Computed values

Within ωB97X-D3(BJ), the gas-phase insertion TiCpCl3 + SiF2 → Ti(SiClF2)CpCl2 is found to have a singlet TS entropy relative to isolated reactants (T = 298 K, p = 1 bar) of -185.0 J/(mol K) and a ZPE correction to the singlet barrier height measured from the isolated reactants of 3.6 kJ mol⁻¹.
the gas-phase ligand exchange NbH3Cp2 + AlCl3 → NbH2Cp2Cl + AlHCl2 was studied in ωB97X-D3(BJ), where its singlet TS entropy relative to isolated reactants (T = 298 K, p = 1 bar) equals -172.7 J/(mol K) and its ZPE correction to the singlet barrier height measured from the isolated reactants equals 2.7 kJ mol⁻¹.